Computed values

[r²SCAN+rVV10] a parallel bilayer of BN midway between Ab Bc and Ab Ca stacking, sites lettered from the bottom, anions in capitals (remark: not checked against measurements): energy relative to Ab Bc stacking = 4.52 meV per unit cell, interlayer spacing between the facing atomic planes = 3.331 Å